DFT results

Cu (space group Fm-3m), cleavage along a (111) plane doped with Sn at Cu sites, Sn coverage 9.04 atoms nm⁻² or 1 per 2 primitive 1×1 cells, no net cell charge, cleavage through a 2.06 Å interlayer gap | PBEsol on rescaled r²SCAN geometries (remark: not checked against measurements; the guests by themselves already part the crystal) | change in work of separation per Sn solute atom vs. the undoped crystal, without surface relaxation: -1.25 eV | maximum traction under rigid separation (estimated at the r2SCAN peak-traction opening): 9.88 GPa | peak traction change Δσ_max/σ_max,0 relative to the pure crystal (estimated at the r²SCAN peak opening): -58.1 %